First-principles data

At the MS-PBEl level, orthorhombic ordered BaAu₂Al₀.₅Ga₀.₅Ge in C222 (remark: doubtful: it includes the strain energy of another functional's geometry) shows an energy of mixing from BaAu2GaGe and BaAu2AlGe in the I-4m2 structure of -0.534 meV/atom.